SiO₂(101) (α-cristobalite, 4.9 single silanols/nm²), reaction Zn-O-H* + GaMe3 → Zn-O-GaMe2* + CH4 (next cycle's ligand exchange; following O-H* + ZnMe2 → O-ZnMe* + CH4 and then O-ZnMe* + H2O → O-Zn(OH)* + CH4; the grafted Zn is bonded to one O and one OH of the surface), cell area 1.63 nm² | RPBE//r2SCAN+rVV10 (remark: r2SCAN+rVV10 missed its lab check on barriers; a higher saddle may lie on the way; a lower path may exist) | activation barrier (from the adsorbed state) 1.06 eV | transition-state energy (relative to the separated reactants) 0.87 eV | reverse barrier (from the adsorbed products) 1.51 eV
the gas-phase ligand exchange WH3Cl3 + SiH4 → WH4Cl2 + SiH3Cl | PW6B95-D3(BJ)//ωB97X-D3(BJ) (remark: not checked against measurements) | activation enthalpy at 298 K (from separated reactants, singlet path) 59.6 kJ/mol
grain-boundary Zn in fcc Cu (Σ7 twist, (111) plane), one segregated atom for every 1.16 nm² of boundary | r²SCAN (remark: not checked against measurements) | free-surface segregation energy from a substitutional site in bulk Cu (negative if bound) (solute at its most stable site on either fracture surface) -0.25 eV
rutile O₂Ti (P4₂/mnm, tetragonal), Os_Ti center, charge +1, spin 3/2, about D2h symmetry, nucleus: Os with 6 O at 1.94 to 1.96 Å, part of the defect and with the most spin | HSE (remark: transition-metal guests' couplings missed their lab check; much of the isotropic part may be the PAW potential's error; the PAW potential made test molecules' isotropic parts too large; the orbital term is left out, and may be large; the isotropic part lacks core polarization; in a test radical the isotropic part was over 25% off the all-electron value) | isotropic ¹⁸⁹Os hyperfine coupling a -314 MHz
clean (110) face of InAs, reaction Zn(C2H5)2(g) → ZnC2H5* + C2H5* (dissociative adsorption; ZnC2H5 goes to the As atom and C2H5 to the In atom) at two bonded surface atoms (bare In and bare As), 1.57 nm² supercell | ωB97M-V//r2SCAN+rVV10 (remark: r2SCAN+rVV10 missed its lab check on barriers) | activation barrier (from the adsorbed state) 0.39 eV | transition-state energy (relative to the separated reactants) -0.63 eV | reverse barrier 0.65 eV | overall barrier (largest rise from any state to a later one) 0.39 eV
loss of one H atom from adsorbed HCOOH to the Ir(111) surface, leaving COOH* and H*, at a CO precoverage of 3.9 per nm², supercell area of 1.03 nm² | RPBE//rev-vdW-DF2 (remark: the reactant is unbound in this method, so this means little) | activation barrier from the adsorbed reactant 0.89 eV
TiSi2 (Fddd), randomly placed Al atoms on Si sites, 2.9 per 100 lattice sites, or 4% of the Si sites | GGA-PBEsol | root-mean-square displacement of the atoms from their lattice sites 0.03 Å | largest principal strain against the perfect crystal at equal volume (in any cell, uncertain by up to 2 points) 0.1 %
HfZrO4 (Pc), Al on Zr's site next to W on Hf's site, polar orthorhombic phase, Hf and Zr in alternate (001) planes, charge -2, spin 3/2, about C1 symmetry, nucleus: Zr with 7 O at 2.02 to 2.41 Å, 3.06 Å from the atom with the most spin | HSE (remark: not checked against measurements) | quadrupole coupling eQVzz/h of ⁹¹Zr 28.3 MHz | field-gradient asymmetry η 0.20
free-standing (100) film of body-centred-tetragonal AlN, space group P42/mnm, 6 cation layers thick, indices based on a 5.3 × 5.3 × 3.1 Å unit cell, 2×1 supercell, coverage of 2 H₂O per 33 Å² on each side | r2SCAN+rVV10 (remark: not checked against measurements; sensitive to the arrangement of H; the k-mesh can miss a band edge) | ionisation energy (mean of both faces) 5.37 eV | electron affinity (mean of both faces) 2.32 eV | calculated band gap (counting any surface states) 3.04 eV
TiN(100) (bare), band of the Ti-Cl stretch of Cl bonded to Ti (one mode per cell) at the reacting site after the step HfCl4 → HfCl3* + Cl*, 1.2 nm² surface cell | rev-vdW-DF2 (remark: such values missed their lab check in r2SCAN+rVV10; the product may have lower forms; less sure, as it couples to atoms that were held) | harmonic wavenumber 307 cm-1
amorphous In-Zn oxide (In:Zn = 1:1), In atom (bonded to 5 O; 3.90 Å from the defect) at an O vacancy holding one H (charge +1; as H on metal; the missing O was bonded to 1 In and 3 Zn; nearest metals In at 1.8 Å, Zn at 2.1 Å, Zn at 2.3 Å, Zn at 3.1 Å and Zn at 3.3 Å) | r²SCAN (remark: such values missed their lab check, which had only other elements; a learned potential made the glass; includes a lasting rearrangement of the glass; the sign means little, as η is near 1) | quadrupole coupling C_Q of ¹¹⁵In -292 MHz | field-gradient asymmetry η 0.94
the reaction Ru(C2H5)Cp(CO)2* → Ru(C2H5)(CO)2* + (Cp)* on Ru(0001) precovered with 1.9 (Cp) per nm², 1.59 nm² cell | rev-vdW-DF2 (remark: this method missed its lab check on clean surfaces' barriers; DFT didn't follow the whole path) | activation barrier from the adsorbed reactant 0.89 eV | energy of the transition state relative to the gas-phase reactant -1.91 eV
gaseous SiH2(OtBu), name: (tert-butoxo)dihydridosilicon | G0W0@ωB97X-D3(BJ)//ωB97X-D3(BJ) (remark: not checked against measurements) | binding energy of occupied level 13 (counted from the highest, with levels of like energy grouped) 15.7 eV | binding energy of occupied level 14 (counted from the highest, with levels of like energy grouped) 16.1 eV | binding energy of occupied level 15 (counted from the highest, with levels of like energy grouped) 17.1 eV | binding energy of occupied level 16 (counted from the highest, with levels of like energy grouped) 19.5 eV | binding energy of occupied level 17 (counted from the highest, with levels of like energy grouped) 22.7 eV | binding energy of occupied level 18 (counted from the highest, with levels of like energy grouped) 25.3 eV
the reaction H2O2* → OOH* + H* on Mo(110) precovered with 2.3 (Cp) per nm², 1.75 nm² cell | RPBE//rev-vdW-DF2 (remark: only an estimate, as no saddle converged; a reactant or product has no intact minimum; the clean surface's cell may differ in width; the clean surface's value is doubtful) | energy of the transition state less that on the clean surface, both relative to the gas -0.14 eV
the reaction Rh(CH2CHCH2)(CO)2* + O* → Rh(CO)2* + CH2CH(CH2)O* on Rh(100) | RPBE//rev-vdW-DF2 (remark: this method puts whole depositions too far uphill) | reaction energy (each species adsorbed separately) 0.11 eV
V_O defect in the interface region of a-La₂O₃ on a-HfO₂, at a depth of 0.4 Å in amorphous HfO₂ from interface 2, with 3 Hf and 1 La nearest neighbors, E_F = E_VBM of a-La₂O₃, relative to molecular O₂ | r²SCAN (remark: one site in one model; not converged with the cell's size; not checked against measurements) | formation energy (charge +1) 3.92 eV | formation energy (charge -2) 13.70 eV